[Hf(H2O)8]⁴⁺ in the aqueous phase, square-antiprismatic geometry, singlet state; B3LYP-D4/C-PCM with no outer waters; highest normal-mode frequency (harmonic): 3802 1/cm
monoclinic HfO2 in P21/c, Si on Hf's site next to a vacancy of O, charge +1, spin 1/2, on the O site with 3 Hf at a mean 2.08 Å, about C1 symmetry, nucleus: Hf with 6 O at 2.02 to 2.24 Å, with the most spin; DFT-HSE06 (remark: hardly checked against measurements for such a metal; this charge is never the stable one; the orbital term is left out, and may be large; the isotropic part lacks core polarization); ¹⁷⁷Hf isotropic hyperfine parameter a_iso: 251 MHz; axial hyperfine constant b of hafnium-177 with A∥ = a + 2b: 15.3 MHz
amorphous In-Ga-Zn oxide (In:Ga:Zn = 1:1:4), In atom (neighbours O at 2.02, 2.12, 2.14, 2.17 and 2.26 Å; nearest metal Zn at 3.02 Å), defect-free, quenched sample 2; LAK ΔSCF on r2SCAN geometries (remark: not checked against measurements; a learned potential made the glass); In 3d BE shift vs. mean In BE of the defect-free film: -0.22 eV
otherwise clean Si(001)-(2×1) surface, reaction Al(CH3)2* → AlCH3* + CH3* (decomposition of an adsorbed fragment; the group's CH3 moves to a surface Si atom that is three or more bonds from its site, and its Al atom bonds to a surface Si atom that is two bonds from its site) at the two atoms of one dimer (Si-Al(CH3)2 and Si-CH3), 2.36 nm² slab cell; HSE06-D3(BJ)//r2SCAN+rVV10 (remark: not checked against measurements; the surface rearranged as it relaxed); reaction energy to the product at the most stable site found: -1.38 eV
entrance-channel complex for gas-phase formation of CH3SiH2SiH(CH3)CH3 from SiH(CH3)3 and SiH2 by insertion, calculated as a singlet; ωB97X-D3(BJ); S − S(separated reactants) at 298 K and 1 bar: -133.1 J/(mol K); hydrogen–silicon interatomic distance for the additional bond joining the reactants: 1.65 Å; Mayer bond order of the extra hydrogen–silicon bond connecting the two reactant fragments: 0.43; Hirshfeld fragment charge (first reactant): 0.18 e
clean Ru(0001) surface, adsorbed product of the step RuCp2 → Ru(C5H5)* + C5H5*, surface coverage 0.99 nm⁻²; r2SCAN on r2SCAN+rVV10 geometries (remark: the product may have lower forms); work function of the adsorbate-covered surface: 3.83 eV
amorphous In-Ga-Zn-O (In:Ga:Zn = 10:1:1), O atom (bonded to 3 In; 3.26 Å from the defect) at an O vacancy holding two H (charge 0; as two H on metals; the missing O was bonded to 3 In and 1 Zn; nearest metals In at 2.1 Å, In at 2.2 Å, Zn at 2.3 Å, In at 3.1 Å and In at 3.2 Å); HSE06 on r2SCAN geometries (remark: such values missed their lab check; a learned potential made the glass); electric quadrupole coupling constant C_Q of the O-17 nucleus: 4.04 MHz
gamma-Nb4N3 in I4/mmm, r2SCAN structure; PBEsol + Boltzmann transport with a constant mean free path (remark: the same calculation in r2SCAN missed its lab check; a component's sign depends on the scattering that is assumed); ordinary RH at 295 K (H ∥ a, low-field limit, negative if electron-like): 0.680 ×10⁻¹⁰ m³/C; RH (ordinary, B → 0, B ∥ c, T = 295 K, negative if electron-like): 0.082 ×10⁻¹⁰ m³/C; ordinary Hall coefficient R0 in the weak-field limit at 295 K, averaged over directions (negative for electron-like carriers): 0.481 ×10⁻¹⁰ m³/C
(311) twin boundary in rutile TiO2; DFT-r2SCAN (remark: may depend on the cell's size); shortest O-O distance: 2.47 Å; shortest O-Ti distance: 1.79 Å; shortest Ti-Ti distance: 2.84 Å
neutral Ca atom interacting with a neutral Ru atom in vacuum, lowest electronic state found, classical scattering, repulsive part of the potential, vs. center-of-mass energy; scalar-relativistic CCSD(T) (remark: not checked against measurements); elastic momentum-transfer cross section Qm at 100 eV: 3.76 Å²; elastic momentum-transfer cross section Qm at 300 eV: 2.39 Å²; elastic momentum-transfer cross section Qm at 1000 eV: 1.32 Å²; elastic momentum-transfer cross section Qm at 3000 eV: 0.656 Å²
amorphous In-Ga-Zn-O (In:Ga:Zn = 1:1:2), Zn atom (bonded to 4 O; 3.47 Å from the defect) at an O vacancy holding one H (charge +1; as H on metal; the missing O was bonded to 1 In, 1 Ga and 2 Zn; nearest metals Zn at 1.9 Å, Ga at 1.9 Å, In at 2.2 Å, Zn at 2.4 Å and In at 3.4 Å); LAK on r2SCAN geometries (remark: such values missed their lab check; a learned potential made the glass); ⁶⁷Zn quadrupole coupling C_Q (eQV_zz/h): 28.1 MHz
the reaction Mo(CO)4* → Mo(CO)3* + CO* on Si-terminated hexagonal MoSi2(10-11); harmonic transition-state theory on rev-vdW-DF2 (remark: this method missed its lab check on barriers); log10 of the forward rate constant in s⁻¹ at 200 °C: 7.7; log10 of the forward rate constant in s⁻¹ at 300 °C: 8.8; log10 of the forward rate constant in s⁻¹ at 400 °C: 9.5; 300 °C reverse rate constant per site at unit coverages, log10(k/s⁻¹): 1.7
h-BN, substitutional titanium impurity at the boron site (Ti(B)); DFT-HSE06 (remark: this method missed its lab check on levels); emission bandwidth at 300 K for hole capture by a center of charge 0: 0.62 eV
monoclinic ZrO2 in P21/c, Ge on Zr's site next to a vacancy of O, charge 0, on the O site with 3 Zr at 2.05 to 2.16 Å, atom: Zr with 6 O at 2.02 to 2.17 Å, 2.2 Å from the defect; r2SCAN ΔSCF (remark: such values missed their lab check, which had only other elements); change in zirconium 3d binding energy from its perfect-crystal value: 0.22 eV; Zr 3d BE shift due to initial-state effects, relative to the perfect lattice: 0.27 eV; core-hole screening component of the zirconium 3d XPS chemical shift vs. the defect-free crystal: -0.05 eV
surface step RuO3(OH)(ads) → RuO4(ads) + H(ads) on CsCl-structured RuSi(110) with mixed Ru/Si termination; harmonic transition-state theory on optB88-vdW//rev-vdW-DF2 (remark: the same calculation in rev-vdW-DF2 missed its lab check on barriers); log10 of the forward rate constant in s⁻¹ at 200 °C: -1.4; log10 of the forward rate constant in s⁻¹ at 300 °C: 1.1; log10 of the forward rate constant in s⁻¹ at 400 °C: 2.9; 300 °C reverse rate constant per site at unit coverages, log10(k/s⁻¹): 3.8
interstitial boron at the commensurate Ru(0001)/NiAl(110) interface, most stable site, solute coverage 1 per 0.93 nm², surface-cell ratio 8:15, rotation angle 30°, Ru strain -0.2% and -2.2%; DFT-r2SCAN (remark: an idealized interface, with no sites tried inside the Ru); minimum B-Ni distance from the solute: 1.92 Å; minimum B-Ru distance from the solute: 2.00 Å; minimum B-Al distance from the solute: 2.28 Å; Q_Bader(B solute): -0.59 e; Voronoi volume of the B solute: 8.4 Å^3
bare Rh(111), C atom (bonded to 3 H and N; one of 8 alike) of intact adsorbed Sn(NMe2)4, coverage 1.01 per nm²; r2SCAN on r2SCAN+rVV10 geometries (remark: partly dissociated, with a bond stretched by over 18%; at best metastable, as a reacted form is lower; the hole is probably overscreened in this small cell; a charge-transfer final state, so the main line may lie higher); final-state Bader charge of C, including the core-hole charge: -0.75 e; Bader electron gain ΔN of the adsorbate in response to core ionization (overestimates the transferred charge): 0.68
Al in Fm-3m, Co on Al's site at the 1/2⟨110⟩ 60° dislocation, Burgers vector 1/2⟨110⟩, line along ⟨110⟩, glide plane (111), one defect per 8.5 Å of line; DFT-PBEsol; distance between Co and its closest neighboring atom at the core: 2.56 Å; q_Löwdin(Co) at the dislocation core: 0.49 e; lowest-energy site to core center distance: 2.9 Å; excess Voronoi volume of the lowest-energy site, evaluated in the undecorated dislocation core: -2.3 %
fluorinated α-Al2O3(0001), with 15.3 bridging F per nm², recoil ejection of O from the surface, T = 0 K, cell area A = 1.37 nm², E_recoil = 23.24 eV, outward and ⊥ surface, O bound to 4 substrate Al atoms, height −2.07 Å relative to the topmost atom, single trajectory; r2SCAN molecular dynamics; ΔE_pot(t = 58.33 fs): 18.05 eV; ΔE_pot(t = 73.47 fs): 18.75 eV; ΔE_pot(t = 91.91 fs): 18.47 eV; ΔE_pot(t = 106.66 fs): 18.62 eV
Si0.5Ge0.5(100)-(2×1), with one H on each dimer atom, etch step (*Ge)2(*GeH)SiH + HCl(g) → (*Ge)2SiHCl + *GeH2 (HCl breaking the Si-Ge dimer bond), at a site where one Si atom starts bonded to H at 1.49, Ge at 2.38, Ge at 2.39, Ge at 2.44 Å, 1.22 nm² cell; HSE06-D3(BJ)//r2SCAN+rVV10 (remark: not checked against measurements; one random arrangement of the alloy); adsorption energy of the reactant in the initial state, negative when bound: -0.17 eV; energy change from the separated reactants to the product: -0.85 eV
orthorhombic NiSi in Pnma, substitutional zinc impurity at the nickel site (Zn(Ni)); LAK + defect scattering theory (remark: not checked against measurements); orientationally averaged specific residual resistivity (dilute limit): 6.77 μΩ cm per at.%
zinc-blende GaAs in F-43m, N on As's site next to a vacancy of As, in its lowest form at each charge; DFT-r2SCAN; lowest principal elastic dipole moment at charge +3 and EF = Ev (positive sign: defect expands the lattice): -4.3 eV; P2 (principal elastic dipole components ordered P1 ≤ P2 ≤ P3, positive = expansive), q = +3, EF = E_VBM: -3.0 eV; largest eigenvalue of the defect force-dipole tensor at charge +3, with the Fermi level at the valence band edge (positive when the defect expands the lattice): 2.2 eV
O in place of N at the 180° domain wall on (21-30) in wurtzite AlN, an IDB* with a kink every 2½ cells, whose step moves those kinks, charge +1, one defect per 82 Å² of wall; r2SCAN+rVV10 (remark: not checked against measurements; uncorrected for its images' field, which can attract the wall); Eb to the domain wall (positive if attractive): 0.141 eV; abs(E_domain 1 − E_domain 2) of the defect: 0.000 eV
gaseous PbF4, name: lead tetrafluoride; binary-encounter-Bethe (BEB) theory on Hartree-Fock orbitals with an ωB97M-V threshold (remark: not checked against measurements; too low, as an outer core shell is left out); maximum of the total ionization cross section σ_ion(E) for electron collisions: 6.74 Å²; electron energy at the ionization cross section maximum: 115 eV
a-MoO3 with 4.1 OH/nm² (Mo native oxide model), MoO2Cl2 adsorbed on a full inhibitor layer of butanethiol (bound by BuSH + OH* → C4H9S* + H2O; 4.1 per nm²), less one molecule per cell,, lateral cell area 1.46 nm², under 10 Pa of gas; transition-state theory on rev-vdW-DF2//r2SCAN+rVV10 (remark: not checked against measurements; one patch of a glass that a learned potential made; with estimated vibrations); log10 of the equilibrium fractional coverage by the intact molecule at 400 °C, ignoring reactions: -7.4
β-Si3N4 in P63/m, substitutional iron impurity at the silicon site (Fe(Si)), charge -2, spin 2, about Cs symmetry, nucleus: Si with 4 N at 1.66 to 1.76 Å, 3.14 Å from the atom with the most spin, mean of 2 alike; PBEsol on HSE06 geometries; Voronoi spin population of the atom: 0.016 electrons
Si vacancy defect near the (001) Si/Si4O5N2 interface, Si side of interface 2, 3.3 Å in, site bound to 4 Si; DFT-HSE06 (remark: one site in one model; this method missed its lab check); one third of the trace of the 29Si hyperfine tensor A, atom with the most spin, charge state -1: -232.7 MHz
α-quartz SiO2 in P3221, oxygen–silicon divacancy (V(O)–V(Si)), N↑ − N↓ equivalent to 0 μB at q = 0 and 1 μB at q = -1, higher-lying local minimum at q = -1; DFT-r2SCAN (remark: a lower electronic state was found; the carrier changes its orbital on the way; one vibration describes it poorly; from an extrapolated curve; such barriers missed their lab check, and real ones can be far lower); height of the crossing point above the initial-state minimum in the configuration coordinate diagram, electron capture at q = 0: 0.00 eV
O interstitial in low-density amorphous InGaZnO4 (5.53 g/cm³), at a site where it rests at charge 0 as a peroxide ion, with O bonded to Zn at 1.98 Å, In at 2.17 Å, and O bonded to Ga at 1.99 Å, Zn at 2.05 Å, In at 2.57 Å; DFT-HSE06 (remark: a learned potential made the glass; not checked against measurements, and a related check on crystals missed; a single hole may be bound too weakly; one site in one model); E_CBM - E(0/-1): 0.36 eV; E_CBM - E(-1/-2): 1.40 eV; E(0/-1) - E_VBM: 2.31 eV; E(-1/-2) - E_VBM: 1.27 eV
amorphous oxide of Ga and Zn in the atomic ratio 1:5, O atom (bonded to 1 Ga and 3 Zn; 3.18 Å from the defect) at an O vacancy (charge 0; the missing O was bonded to 4 Zn; nearest metals Zn at 1.4 Å, Zn at 1.9 Å, Zn at 1.9 Å, Ga at 3.3 Å and Zn at 3.5 Å); DFT-r2SCAN (remark: not checked against measurements; a learned potential made the glass; with the core hole its sign may differ); ΔEB(O 1s, initial state) with respect to the pristine-film O average: 0.39 eV; defect-induced initial-state shift in the O 1s binding energy of the same atom: -0.06 eV
Si at the Σ9 (221)[1-10] symmetric tilt grain boundary in fcc Ir, one solute atom per 0.89 nm²; DFT-r2SCAN (remark: only its sign was checked against measurements); ΔW_sep per solute atom (Rice-Wang), solute at the most stable site of either fracture surface, negative for embrittlement: -0.94 eV; change in ideal work of separation per area, solute in its most stable free-surface site on either side: -0.17 J/m^2
self-diffusion along the boundary of an hcp Ti (11-21)[1-100] symmetric tilt bicrystal; DFT-PBEsol (remark: the same calculation in r2SCAN missed its lab check; not relaxed in its magnetic state); energy required to form a Ti self-interstitial: 1.75 eV